Simulation summary

## Hf$_{6}$NbC$_{4}$N$_{3}$ (R3m), -2% biaxial strain in the (11-20) plane
PET-OMAD-S (machine-learned potential) results
energy relative to the unstrained cell: 15.11 meV/atom
mean in-plane stress, positive in tension: -10.59 GPa

## ordered W$_{0.5}$Mo$_{0.5}$N (Pmm2), +1% biaxial strain in the (010) plane
DFT-LDA results
volume: 10.0 Å³ per atom